Relaxed structures from a DFT study of Mo on Si's site at the Si core of the basal 90° Shockley partial in SiC (P63mc)

They can include metastable forms and reference structures, such as a clean host or a free molecule. Learned potentials proposed many of the starting structures, and made any amorphous part.

The defect in the dipole's cell (C448MoSi447, charge +1, net moment 1 μB), relaxed in r2SCAN:
896
Lattice="19.5304 -20.1947 -1.4829 17.7455 20.1947 1.5496 0 0 12.3107" pbc="T T T"
C 7.013 -2.98 -0.084
C 28.077 -2.634 -0.061
Si 5.337 -2.253 -0.104
C 19.109 -17.968 -0.037
Si 20.908 -17.344 -0.037
C 20.986 -15.45 -0.012
C 15.694 -15.419 -0.016
Si 17.468 -14.797 -0.01
Si 22.779 -14.827 -0.005
C 17.5 -12.906 0.012
C 22.815 -12.922 0.022
Si 15.737 -12.274 0.013
Si 21.042 -12.287 0.02
Si 26.389 -12.316 0.046
C 10.428 -10.416 0.023
C 15.735 -10.396 0.033
C 21.05 -10.392 0.04
Si 13.962 -9.778 0.033
Si 19.27 -9.761 0.041
Si 24.616 -9.752 0.05
C 8.647 -7.952 0.005
Si 10.419 -7.356 0.038
C 31.818 -5.316 0.023
Si 6.936 -4.853 -0.033
Si 28.157 -4.608 0.017
C 33.767 -2.811 -0.018
Si 32.018 -2.142 -0.048
C 26.398 -10.396 0.052
C 13.939 -7.901 0.052
C 19.246 -7.864 0.061
C 24.61 -7.834 0.066
C 29.972 -7.82 0.053
Si 15.693 -7.258 0.061
Si 21.016 -7.233 0.067
Si 26.39 -7.187 0.066
C 10.411 -5.508 0.062
C 15.641 -5.375 0.086
C 20.961 -5.341 0.089
C 26.368 -5.263 0.081
Si 12.137 -4.819 0.085
Si 17.387 -4.728 0.092
Si 22.726 -4.696 0.096
C 12.083 -2.934 0.133
C 17.273 -2.835 0.116
C 22.608 -2.801 0.125
Si 15.477 -2.219 0.126
Si 20.78 -2.187 0.12
Si 26.151 -2.071 0.124
C 20.571 -0.304 0.139
Si 18.763 0.324 0.13
Si 10.32 -2.407 0.157
C 15.252 -0.333 0.153
Si 13.425 0.279 0.199
Si 24.031 0.374 0.193
C 25.831 -0.219 0.295
C 9.897 -0.573 0.453
C 8.31 -0.558 1.101
C 29.662 -0.152 1.285
C 4.441 -2.876 1.447
Si 7.892 -2.391 1.442
Si 2.72 -2.213 1.449
C 2.936 -0.318 1.409
Si 4.764 0.293 1.363
Si 31.464 0.42 1.428
C 4.941 2.184 1.428
Si 6.781 2.768 1.438
Si 18.254 -17.329 1.505
C 23.659 -15.471 1.53
C 18.331 -15.439 1.526
Si 14.836 -14.773 1.527
Si 20.114 -14.811 1.531
C 14.857 -12.893 1.549
Si 7.767 -7.35 1.538
C 7.78 -5.495 1.521
C 31.126 -2.766 1.528
Si 34.69 -2.182 1.524
Mo 29.199 -2.084 1.513
C 34.889 -0.288 1.487
Si 36.696 0.336 1.498
C 31.599 2.289 1.497
Si 33.376 2.894 1.51
Si 28.165 3.023 1.523
C 6.821 4.677 1.494
C 28.18 4.867 1.539
Si 29.949 5.454 1.537
Si 10.429 10.436 1.545
C 15.801 12.311 1.53
C 21.101 12.283 1.533
Si 17.588 12.931 1.527
Si 22.873 12.887 1.534
Si 12.245 12.97 1.527
C 17.648 14.825 1.504
C 22.91 14.763 1.51
Si 14.112 15.484 1.5
Si 19.441 15.452 1.499
C 19.561 17.349 1.467
Si 17.822 17.997 1.467
C 20.152 -12.913 1.555
C 25.488 -12.945 1.577
Si 13.091 -12.27 1.55
Si 18.384 -12.282 1.555
Si 23.712 -12.297 1.567
C 13.087 -10.406 1.567
C 18.387 -10.394 1.575
C 23.723 -10.391 1.584
Si 11.312 -9.806 1.565
Si 16.612 -9.764 1.576
Si 21.939 -9.757 1.583
Si 27.29 -9.75 1.595
C 11.301 -7.945 1.577
C 16.585 -7.875 1.597
C 21.922 -7.853 1.602
C 27.294 -7.815 1.603
Si 13.052 -7.297 1.593
Si 18.347 -7.243 1.603
Si 23.698 -7.215 1.608
Si 29.078 -7.174 1.591
C 13.017 -5.425 1.62
C 18.29 -5.356 1.626
C 23.655 -5.314 1.629
C 29.088 -5.204 1.58
Si 9.542 -4.917 1.602
Si 14.749 -4.752 1.63
Si 20.046 -4.715 1.632
Si 25.429 -4.654 1.634
Si 30.946 -4.673 1.562
C 10.51 2.086 1.649
C 21.247 2.229 1.646
C 26.431 2.386 1.636
Si 12.303 2.769 1.648
Si 17.698 2.838 1.641
Si 22.982 2.879 1.645
C 12.237 4.673 1.605
C 17.614 4.727 1.611
C 22.92 4.761 1.61
Si 8.628 5.287 1.561
Si 14.02 5.332 1.604
Si 19.377 5.366 1.607
Si 24.662 5.432 1.595
C 8.636 7.22 1.555
C 13.992 7.241 1.579
C 19.339 7.258 1.583
C 24.643 7.3 1.577
C 29.954 7.32 1.558
Si 12.204 7.864 1.57
Si 17.558 7.879 1.578
Si 22.868 7.894 1.579
Si 28.179 7.923 1.562
C 12.206 9.78 1.551
C 17.551 9.771 1.557
C 22.856 9.766 1.562
Si 15.778 10.407 1.551
Si 21.089 10.397 1.556
Si 26.397 10.38 1.565
C 9.558 -3.087 1.667
C 14.649 -2.859 1.662
C 19.926 -2.822 1.657
C 25.327 -2.751 1.674
Si 12.866 -2.26 1.682
Si 18.118 -2.201 1.657
Si 23.461 -2.159 1.672
C 17.916 -0.316 1.671
C 23.214 -0.28 1.721
Si 16.102 0.309 1.683
Si 21.41 0.34 1.683
C 15.936 2.202 1.651
C 12.576 -0.377 1.764
Si 10.705 0.186 1.892
Si 26.62 0.544 1.869
Si 7.495 0.207 2.747
Si 28.845 0.554 2.818
C 5.623 -0.36 2.874
C 19.108 -17.968 3.042
Si 20.908 -17.344 3.041
Si 6.936 -4.853 3.045
C 7.013 -2.98 2.993
Si 5.337 -2.253 2.973
C 32.251 -0.255 2.981
Si 2.081 0.322 2.957
Si 34.056 0.357 3.023
C 7.687 2.106 2.967
C 2.245 2.214 2.98
C 34.213 2.244 3.047
C 29.012 2.397 3.041
Si 4.06 2.827 2.975
Si 30.773 2.951 3.046
Si 5.932 5.332 3.034
C 14.98 14.843 3.045
C 20.292 14.807 3.044
Si 22.074 15.422 3.04
Si 16.787 15.465 3.04
C 16.907 17.364 3.013
C 20.986 -15.451 3.066
C 15.691 -15.424 3.062
Si 17.466 -14.799 3.068
Si 22.779 -14.827 3.073
C 17.499 -12.908 3.09
C 22.815 -12.922 3.1
Si 15.737 -12.274 3.091
Si 21.042 -12.287 3.098
Si 26.389 -12.316 3.123
C 10.428 -10.416 3.101
C 15.735 -10.396 3.111
C 21.05 -10.392 3.118
C 26.398 -10.396 3.13
Si 13.962 -9.778 3.111
Si 19.27 -9.761 3.119
Si 24.615 -9.753 3.127
C 8.647 -7.952 3.083
C 13.939 -7.901 3.129
C 19.246 -7.864 3.139
C 24.608 -7.836 3.143
C 29.973 -7.821 3.13
Si 10.419 -7.357 3.115
Si 15.693 -7.259 3.138
Si 21.016 -7.233 3.145
Si 26.388 -7.19 3.147
C 10.411 -5.508 3.139
C 31.818 -5.314 3.107
Si 28.15 -4.61 3.144
C 33.768 -2.81 3.078
Si 32.019 -2.141 3.078
Si 9.546 2.692 3.139
C 9.528 4.627 3.119
C 14.935 4.711 3.149
C 25.546 4.83 3.134
C 30.813 4.818 3.071
Si 11.321 5.296 3.133
Si 16.708 5.354 3.145
Si 22.028 5.382 3.145
Si 27.3 5.468 3.09
C 11.31 7.222 3.111
C 16.671 7.253 3.121
C 21.996 7.267 3.121
C 27.295 7.326 3.099
Si 9.531 7.864 3.095
Si 14.885 7.872 3.115
Si 20.219 7.884 3.118
Si 25.519 7.913 3.112
C 9.536 9.79 3.084
C 14.882 9.773 3.093
C 20.208 9.767 3.098
C 25.511 9.772 3.105
Si 13.106 10.415 3.087
Si 18.439 10.403 3.092
Si 23.738 10.386 3.098
C 13.128 12.33 3.07
C 18.459 12.3 3.069
C 23.739 12.258 3.079
Si 14.924 12.944 3.065
Si 20.236 12.918 3.068
C 15.641 -5.375 3.164
C 20.961 -5.341 3.167
C 26.364 -5.271 3.163
Si 12.137 -4.819 3.163
Si 17.387 -4.728 3.169
Si 22.726 -4.696 3.175
C 12.083 -2.934 3.211
C 17.272 -2.835 3.194
C 22.607 -2.802 3.207
C 28.076 -2.659 3.164
Si 10.32 -2.407 3.234
Si 15.477 -2.219 3.203
Si 20.78 -2.188 3.199
Si 26.168 -2.08 3.233
C 15.252 -0.333 3.231
C 20.571 -0.304 3.217
Si 18.764 0.324 3.208
C 13.244 2.171 3.2
C 18.603 2.215 3.184
C 23.866 2.26 3.189
Si 15.018 2.818 3.184
Si 20.353 2.852 3.18
Si 25.568 2.971 3.175
C 20.275 4.737 3.151
Si 13.425 0.279 3.277
Si 24.041 0.373 3.271
C 25.849 -0.219 3.374
C 9.897 -0.573 3.53
C 8.31 -0.558 4.178
C 29.627 -0.2 4.377
Si 4.764 0.293 4.441
C 4.441 -2.876 4.524
Si 7.892 -2.391 4.519
Si 2.72 -2.213 4.527
C 2.936 -0.318 4.487
Si 31.422 0.393 4.507
C 4.941 2.184 4.506
Si 6.781 2.768 4.515
C 19.562 17.349 4.546
Si 17.822 17.997 4.547
C 18.013 19.893 4.52
Si 18.251 -17.331 4.583
C 23.659 -15.471 4.608
C 18.33 -15.441 4.603
Si 14.835 -14.774 4.605
Si 20.113 -14.811 4.608
C 14.857 -12.894 4.626
C 20.151 -12.913 4.632
Si 13.091 -12.27 4.628
Si 18.383 -12.282 4.633
Si 23.712 -12.297 4.645
C 13.087 -10.406 4.645
Si 11.312 -9.806 4.643
Si 7.767 -7.35 4.615
C 7.78 -5.495 4.598
Si 30.926 -4.665 4.643
C 31.003 -2.76 4.604
Si 34.692 -2.183 4.61
Si 29.213 -2.053 4.599
C 34.889 -0.289 4.567
Si 36.695 0.336 4.577
C 31.589 2.276 4.575
Si 33.367 2.886 4.589
Si 28.165 3.024 4.605
C 6.821 4.677 4.571
C 28.179 4.868 4.617
Si 8.628 5.287 4.639
Si 29.949 5.454 4.616
C 8.636 7.22 4.633
C 29.954 7.32 4.636
Si 12.204 7.864 4.648
Si 28.179 7.923 4.639
C 12.206 9.78 4.628
C 17.551 9.771 4.634
C 22.856 9.766 4.64
Si 10.43 10.436 4.621
Si 15.778 10.407 4.628
Si 21.089 10.397 4.633
Si 26.397 10.38 4.643
C 15.801 12.311 4.607
C 21.101 12.283 4.611
Si 17.588 12.931 4.605
Si 22.873 12.887 4.612
Si 12.245 12.971 4.607
C 17.648 14.825 4.583
C 22.91 14.763 4.588
Si 14.112 15.485 4.583
Si 19.441 15.452 4.577
C 25.488 -12.945 4.655
C 18.387 -10.394 4.653
C 23.723 -10.391 4.662
Si 16.612 -9.764 4.654
Si 21.939 -9.757 4.661
Si 27.29 -9.751 4.673
C 11.3 -7.946 4.654
C 16.585 -7.876 4.674
C 21.923 -7.853 4.68
C 27.293 -7.821 4.681
Si 13.052 -7.298 4.67
Si 18.347 -7.243 4.681
Si 23.699 -7.215 4.686
Si 29.079 -7.181 4.673
C 13.017 -5.425 4.697
C 18.29 -5.356 4.704
C 23.654 -5.314 4.708
C 29.092 -5.246 4.663
Si 9.542 -4.917 4.679
Si 14.749 -4.752 4.707
Si 20.046 -4.715 4.71
Si 25.429 -4.653 4.715
C 9.558 -3.087 4.744
C 14.649 -2.859 4.74
C 19.926 -2.822 4.735
Si 18.118 -2.201 4.735
C 17.916 -0.316 4.748
C 10.51 2.086 4.726
C 15.936 2.202 4.728
C 21.247 2.229 4.724
C 26.431 2.388 4.715
Si 12.303 2.769 4.725
Si 17.698 2.838 4.718
Si 22.983 2.878 4.723
C 12.237 4.673 4.682
C 17.614 4.727 4.689
C 22.921 4.76 4.687
Si 14.02 5.332 4.681
Si 19.378 5.366 4.685
Si 24.662 5.431 4.673
C 13.992 7.241 4.657
C 19.339 7.258 4.661
C 24.643 7.3 4.654
Si 17.558 7.879 4.656
Si 22.868 7.894 4.656
C 25.321 -2.752 4.762
Si 12.865 -2.26 4.76
Si 23.463 -2.159 4.753
C 12.576 -0.377 4.842
C 23.217 -0.28 4.797
Si 16.102 0.309 4.761
Si 21.412 0.34 4.759
Si 10.705 0.186 4.97
Si 26.621 0.545 4.962
Si 7.495 0.207 5.825
Si 28.832 0.551 5.882
C 5.623 -0.36 5.952
Si 2.081 0.322 6.035
C 7.687 2.106 6.045
C 19.107 -17.969 6.119
Si 20.907 -17.344 6.119
C 20.986 -15.451 6.143
C 15.69 -15.424 6.139
Si 17.465 -14.8 6.145
Si 6.936 -4.853 6.122
C 7.014 -2.98 6.071
C 33.742 -2.811 6.146
Si 5.337 -2.253 6.051
Si 31.977 -2.149 6.135
C 32.243 -0.263 6.054
Si 34.045 0.353 6.099
C 2.245 2.213 6.058
C 34.209 2.24 6.124
C 29.011 2.394 6.118
Si 4.06 2.827 6.053
Si 30.77 2.947 6.122
C 30.813 4.817 6.149
Si 5.932 5.332 6.112
C 13.128 12.33 6.148
C 18.459 12.299 6.147
Si 14.924 12.943 6.144
Si 20.236 12.918 6.145
C 14.98 14.841 6.124
C 20.292 14.807 6.122
Si 22.074 15.422 6.118
Si 16.787 15.465 6.119
C 16.909 17.363 6.094
Si 22.778 -14.827 6.151
C 17.499 -12.908 6.168
C 22.815 -12.922 6.178
Si 15.737 -12.275 6.169
Si 21.041 -12.287 6.176
Si 26.389 -12.316 6.201
C 10.428 -10.416 6.179
C 15.735 -10.397 6.188
C 21.05 -10.392 6.196
C 26.398 -10.397 6.208
Si 13.962 -9.778 6.188
Si 19.27 -9.761 6.196
Si 24.617 -9.75 6.205
C 8.647 -7.952 6.16
C 13.939 -7.901 6.207
C 19.246 -7.864 6.216
C 24.612 -7.832 6.221
C 29.974 -7.827 6.209
Si 10.419 -7.357 6.193
Si 15.693 -7.259 6.216
Si 21.016 -7.233 6.223
Si 26.395 -7.182 6.223
C 10.411 -5.508 6.217
C 15.641 -5.375 6.241
C 20.961 -5.341 6.245
C 26.378 -5.257 6.238
C 31.814 -5.317 6.182
Si 12.137 -4.819 6.24
Si 17.386 -4.728 6.247
Si 28.175 -4.584 6.197
C 28.166 -2.606 6.165
Si 9.546 2.692 6.217
C 9.528 4.627 6.196
C 14.935 4.711 6.227
C 20.275 4.737 6.228
C 25.545 4.831 6.212
Si 11.321 5.296 6.211
Si 16.708 5.354 6.223
Si 22.029 5.382 6.222
Si 27.299 5.468 6.167
C 11.311 7.221 6.188
C 16.671 7.252 6.198
C 21.996 7.267 6.199
C 27.295 7.326 6.177
Si 9.531 7.864 6.173
Si 14.885 7.872 6.192
Si 20.219 7.883 6.196
Si 25.519 7.913 6.189
C 9.537 9.79 6.161
C 14.882 9.773 6.171
C 20.208 9.767 6.176
C 25.511 9.772 6.183
Si 13.106 10.415 6.165
Si 18.439 10.403 6.17
Si 23.738 10.386 6.176
C 23.739 12.258 6.156
Si 22.726 -4.695 6.253
C 12.083 -2.934 6.288
C 17.272 -2.835 6.271
C 22.607 -2.801 6.285
Si 10.32 -2.407 6.312
Si 15.476 -2.219 6.281
Si 20.78 -2.188 6.277
Si 26.211 -2.076 6.292
C 15.252 -0.333 6.309
C 20.572 -0.304 6.294
Si 18.764 0.324 6.285
C 13.244 2.171 6.277
C 18.603 2.215 6.261
C 23.866 2.259 6.267
Si 15.018 2.818 6.262
Si 20.353 2.852 6.258
Si 25.567 2.972 6.252
Si 13.425 0.279 6.354
Si 24.041 0.371 6.35
C 25.839 -0.221 6.454
C 9.897 -0.573 6.608
C 8.311 -0.558 7.256
C 29.626 -0.196 7.452
Si 4.764 0.293 7.519
C 4.442 -2.876 7.602
Si 7.892 -2.391 7.597
Si 2.721 -2.213 7.604
C 2.936 -0.318 7.565
C 34.886 -0.291 7.642
Si 31.417 0.39 7.577
C 4.941 2.184 7.584
Si 6.781 2.768 7.593
C 6.822 4.677 7.649
C 19.562 17.349 7.624
Si 17.823 17.996 7.626
C 18.013 19.892 7.598
Si 18.251 -17.331 7.659
C 23.659 -15.471 7.686
C 18.33 -15.441 7.681
Si 14.835 -14.774 7.682
Si 20.113 -14.811 7.686
C 14.857 -12.894 7.704
C 20.151 -12.913 7.71
C 25.488 -12.945 7.733
Si 13.091 -12.27 7.705
Si 18.383 -12.282 7.71
Si 23.712 -12.296 7.722
C 13.087 -10.406 7.723
C 18.387 -10.394 7.731
C 23.724 -10.39 7.739
Si 11.312 -9.806 7.721
Si 16.612 -9.764 7.731
Si 21.94 -9.756 7.739
C 11.3 -7.946 7.732
Si 7.767 -7.35 7.693
Si 13.052 -7.298 7.748
Si 29.078 -7.176 7.746
C 7.78 -5.495 7.676
C 29.092 -5.237 7.734
Si 30.926 -4.663 7.718
C 31.002 -2.759 7.684
Si 34.679 -2.184 7.678
Si 29.215 -2.049 7.654
Si 36.692 0.335 7.653
C 31.589 2.275 7.651
Si 33.365 2.885 7.665
Si 28.165 3.024 7.678
C 28.179 4.869 7.694
Si 8.628 5.287 7.716
Si 29.949 5.453 7.693
C 8.636 7.22 7.711
C 13.992 7.24 7.734
C 19.339 7.258 7.738
C 24.643 7.3 7.732
C 29.954 7.32 7.713
Si 12.205 7.863 7.725
Si 17.558 7.879 7.734
Si 22.868 7.894 7.734
Si 28.179 7.923 7.717
C 12.207 9.779 7.706
C 17.551 9.771 7.712
C 22.856 9.766 7.717
Si 10.43 10.435 7.7
Si 15.778 10.406 7.706
Si 21.089 10.396 7.711
Si 26.397 10.38 7.721
C 15.801 12.31 7.685
C 21.101 12.283 7.689
Si 17.588 12.93 7.682
Si 22.873 12.887 7.69
Si 12.243 12.972 7.684
C 17.648 14.824 7.661
C 22.91 14.763 7.666
Si 14.105 15.484 7.658
Si 19.441 15.451 7.655
Si 27.29 -9.75 7.75
C 16.585 -7.876 7.752
C 21.924 -7.851 7.758
C 27.294 -7.819 7.758
Si 18.347 -7.243 7.758
Si 23.701 -7.212 7.763
C 13.017 -5.425 7.775
C 18.289 -5.356 7.781
C 23.659 -5.311 7.784
Si 9.542 -4.917 7.757
Si 14.749 -4.752 7.785
Si 20.045 -4.715 7.788
Si 25.437 -4.648 7.788
C 9.558 -3.087 7.822
C 14.649 -2.859 7.818
C 19.924 -2.822 7.812
C 25.344 -2.748 7.826
Si 12.865 -2.26 7.837
Si 18.117 -2.201 7.812
Si 23.474 -2.158 7.825
C 17.916 -0.316 7.825
Si 16.102 0.309 7.838
Si 21.411 0.339 7.837
C 10.51 2.086 7.804
C 15.936 2.202 7.806
C 21.247 2.229 7.801
C 26.43 2.388 7.792
Si 12.303 2.769 7.803
Si 17.698 2.838 7.796
Si 22.983 2.878 7.8
C 12.237 4.673 7.76
C 17.614 4.726 7.767
C 22.92 4.76 7.765
Si 14.02 5.331 7.759
Si 19.378 5.365 7.762
Si 24.662 5.432 7.75
C 12.576 -0.377 7.92
C 23.214 -0.28 7.875
Si 10.705 0.186 8.047
Si 26.618 0.545 8.035
Si 7.495 0.207 8.902
Si 28.83 0.554 8.946
C 5.623 -0.36 9.029
C 7.014 -2.98 9.149
Si 5.337 -2.253 9.129
C 32.243 -0.262 9.13
Si 2.08 0.322 9.112
C 7.687 2.106 9.123
C 2.245 2.213 9.135
Si 4.06 2.826 9.13
C 19.108 -17.968 9.196
Si 20.907 -17.344 9.196
C 20.986 -15.451 9.221
C 15.691 -15.423 9.217
Si 17.466 -14.799 9.223
Si 22.779 -14.827 9.228
C 17.499 -12.908 9.245
Si 15.737 -12.274 9.246
C 8.647 -7.952 9.238
Si 6.936 -4.853 9.2
C 33.743 -2.811 9.224
C 28.167 -2.605 9.232
Si 31.98 -2.148 9.202
Si 34.045 0.353 9.174
C 34.209 2.241 9.201
C 29.01 2.395 9.194
Si 30.77 2.948 9.196
C 30.813 4.817 9.226
Si 5.932 5.332 9.189
Si 27.299 5.468 9.244
C 9.536 9.788 9.239
C 14.883 9.773 9.248
Si 13.106 10.415 9.242
Si 18.439 10.403 9.247
C 13.128 12.329 9.225
C 18.459 12.299 9.225
C 23.739 12.258 9.234
Si 14.923 12.943 9.221
Si 20.237 12.918 9.223
C 14.979 14.841 9.2
C 20.292 14.807 9.199
Si 22.074 15.422 9.196
Si 16.784 15.465 9.195
C 16.902 17.363 9.168
C 22.815 -12.921 9.255
Si 21.042 -12.287 9.253
Si 26.389 -12.316 9.279
C 10.428 -10.416 9.257
C 15.735 -10.396 9.266
C 21.05 -10.391 9.273
C 26.398 -10.396 9.285
Si 13.962 -9.778 9.266
Si 19.27 -9.76 9.274
Si 24.617 -9.75 9.283
C 13.939 -7.901 9.285
C 19.246 -7.864 9.294
C 24.612 -7.831 9.299
C 29.974 -7.826 9.285
Si 10.419 -7.356 9.271
Si 15.693 -7.259 9.294
Si 21.017 -7.232 9.3
Si 26.395 -7.181 9.3
C 10.411 -5.508 9.295
C 15.641 -5.375 9.319
C 20.961 -5.34 9.321
C 26.379 -5.255 9.315
C 31.814 -5.316 9.26
Si 12.137 -4.819 9.318
Si 17.386 -4.728 9.325
Si 22.727 -4.695 9.328
Si 28.175 -4.582 9.268
C 17.272 -2.835 9.349
C 18.603 2.215 9.339
C 23.865 2.259 9.345
Si 9.546 2.692 9.295
Si 15.018 2.818 9.339
Si 20.353 2.852 9.335
Si 25.567 2.971 9.328
C 9.528 4.627 9.274
C 14.935 4.711 9.304
C 20.275 4.737 9.306
C 25.545 4.83 9.291
Si 11.321 5.296 9.289
Si 16.708 5.353 9.3
Si 22.028 5.382 9.3
C 11.311 7.221 9.266
C 16.671 7.252 9.276
C 21.996 7.267 9.277
C 27.295 7.326 9.254
Si 9.531 7.864 9.25
Si 14.885 7.872 9.27
Si 20.219 7.883 9.274
Si 25.519 7.913 9.267
C 20.208 9.767 9.253
C 25.511 9.772 9.261
Si 23.738 10.386 9.253
C 12.083 -2.934 9.366
C 22.606 -2.801 9.356
Si 10.32 -2.407 9.389
Si 15.477 -2.218 9.359
Si 20.779 -2.187 9.351
Si 26.21 -2.076 9.366
C 15.252 -0.333 9.386
C 20.57 -0.304 9.371
Si 13.425 0.279 9.432
Si 18.763 0.324 9.362
Si 24.038 0.371 9.427
C 13.244 2.171 9.355
C 25.837 -0.222 9.531
C 9.897 -0.573 9.686
C 8.311 -0.558 10.334
C 29.626 -0.191 10.521
C 2.936 -0.318 10.642
Si 4.764 0.293 10.596
Si 31.422 0.395 10.65
Si 18.254 -17.329 10.737
C 4.441 -2.876 10.679
Si 7.892 -2.391 10.675
Si 2.72 -2.213 10.682
Si 34.691 -2.184 10.749
Si 29.23 -2.041 10.7
C 34.887 -0.29 10.718
Si 36.694 0.336 10.73
C 4.941 2.184 10.661
C 31.59 2.277 10.728
Si 6.781 2.768 10.671
Si 33.367 2.886 10.741
C 6.821 4.677 10.727
C 17.648 14.824 10.737
C 22.91 14.763 10.744
Si 14.105 15.484 10.734
Si 19.441 15.451 10.732
C 19.562 17.349 10.7
Si 17.822 17.996 10.699
C 18.013 19.892 10.674
C 23.659 -15.471 10.763
C 18.331 -15.44 10.758
Si 14.836 -14.772 10.759
Si 20.114 -14.811 10.763
C 14.857 -12.893 10.782
C 20.151 -12.913 10.787
C 25.488 -12.945 10.81
Si 13.091 -12.27 10.783
Si 18.384 -12.282 10.788
Si 23.712 -12.296 10.8
C 13.087 -10.406 10.8
C 18.387 -10.394 10.808
C 23.723 -10.39 10.817
Si 11.312 -9.806 10.798
Si 16.612 -9.764 10.809
Si 21.939 -9.756 10.816
Si 27.29 -9.75 10.827
C 11.3 -7.945 10.81
C 16.585 -7.875 10.829
C 21.923 -7.852 10.835
C 27.294 -7.819 10.835
Si 7.767 -7.35 10.771
Si 13.052 -7.297 10.825
Si 18.347 -7.243 10.836
Si 23.699 -7.214 10.84
Si 29.079 -7.179 10.82
C 7.78 -5.495 10.754
C 29.093 -5.24 10.807
Si 9.542 -4.917 10.835
Si 30.927 -4.664 10.794
C 31.007 -2.758 10.763
Si 28.165 3.026 10.752
C 12.237 4.673 10.838
C 17.614 4.726 10.844
C 22.92 4.761 10.843
C 28.179 4.869 10.773
Si 8.628 5.287 10.794
Si 14.02 5.331 10.837
Si 19.378 5.365 10.84
Si 24.662 5.432 10.828
Si 29.949 5.454 10.77
C 8.636 7.22 10.789
C 13.992 7.24 10.812
C 19.339 7.258 10.816
C 24.643 7.3 10.81
C 29.954 7.32 10.791
Si 12.205 7.863 10.803
Si 17.558 7.879 10.811
Si 22.868 7.894 10.812
Si 28.179 7.923 10.795
C 12.207 9.779 10.784
C 17.551 9.771 10.79
C 22.856 9.766 10.795
Si 10.43 10.435 10.777
Si 15.778 10.406 10.784
Si 21.089 10.396 10.789
Si 26.397 10.38 10.798
C 15.802 12.31 10.762
C 21.101 12.283 10.766
Si 17.588 12.93 10.759
Si 22.873 12.887 10.768
Si 12.244 12.972 10.761
C 13.017 -5.425 10.853
C 18.29 -5.356 10.859
C 23.655 -5.314 10.861
Si 14.749 -4.752 10.863
Si 20.046 -4.715 10.865
Si 25.429 -4.651 10.861
C 9.558 -3.087 10.9
C 14.649 -2.859 10.895
C 19.926 -2.822 10.889
C 25.32 -2.75 10.892
Si 12.866 -2.26 10.915
Si 18.118 -2.201 10.889
Si 23.46 -2.158 10.897
C 17.916 -0.316 10.903
Si 16.102 0.309 10.916
Si 21.409 0.34 10.914
C 10.51 2.086 10.881
C 15.936 2.202 10.884
C 21.246 2.23 10.879
C 26.432 2.386 10.87
Si 12.303 2.769 10.881
Si 17.698 2.838 10.873
Si 22.982 2.879 10.877
C 12.576 -0.377 10.998
C 23.211 -0.279 10.952
Si 10.705 0.186 11.125
Si 26.61 0.542 11.108
Si 7.495 0.207 11.98
Si 28.835 0.566 12.003
C 5.623 -0.36 12.107
C 32.246 -0.258 12.206
Si 2.081 0.322 12.19
C 7.687 2.106 12.2
C 2.245 2.214 12.213
Si 4.06 2.827 12.208
C 16.909 17.363 12.243
Si 34.055 0.357 12.253
C 34.212 2.243 12.279
C 29.014 2.398 12.272
Si 30.774 2.952 12.273
C 30.814 4.819 12.304
Si 5.932 5.332 12.267
Si 27.299 5.468 12.323
C 11.311 7.221 12.344
C 27.295 7.325 12.332
Si 9.531 7.864 12.328
Si 14.885 7.872 12.348
Si 25.519 7.913 12.345
C 9.537 9.79 12.317
C 14.883 9.773 12.326
C 20.208 9.767 12.331
C 25.511 9.772 12.338
Si 13.106 10.415 12.32
Si 18.439 10.403 12.325
Si 23.738 10.386 12.331
C 13.128 12.329 12.302
C 18.459 12.299 12.302
C 23.739 12.258 12.312
Si 14.924 12.943 12.297
Si 20.236 12.918 12.301
C 14.981 14.841 12.276
C 20.292 14.807 12.277
Si 22.074 15.422 12.273
Si 16.787 15.465 12.271
C 13.244 2.171 12.433
C 18.603 2.215 12.417
C 23.864 2.261 12.422
Si 9.546 2.692 12.372
Si 15.018 2.818 12.417
Si 20.353 2.852 12.413
Si 25.567 2.971 12.406
C 9.528 4.627 12.352
C 14.935 4.711 12.382
C 20.275 4.737 12.384
C 25.546 4.83 12.368
Si 11.321 5.296 12.366
Si 16.708 5.354 12.378
Si 22.028 5.382 12.378
C 16.671 7.252 12.354
C 21.996 7.267 12.354
Si 20.219 7.883 12.351
C 18.013 19.893 13.752
